Calculated properties

r²SCAN+rVV10 predicts that TlPaS3 in No. 148 has a mean electron effective mass of 7.90 electron masses.

r2SCAN predicts that CaCu2O3 in No. 65 has a mean electron effective mass of 2.30 electron masses.

r²SCAN+rVV10 predicts that C22H14N4O4 in No. 2 has a mean electron effective mass of 4.30 electron masses.

r2SCAN predicts that CaAl4S7 in No. 31 has a mean electron effective mass of 0.78 electron masses.

r²SCAN+rVV10 gives V2MoSe4S2 in No. 156 a mean electron effective mass of 0.99 electron masses.

r²SCAN+rVV10 gives Ba3InSe4Br in I4/mcm a mean electron effective mass of 0.47 electron masses.

r²SCAN+U predicts that monoclinic Sr2CoWO6 has a mean electron effective mass of 2.80 electron masses.

r²SCAN+rVV10 gives TlNbOCl4 in No. 61 a mean electron effective mass of 3.10 electron masses.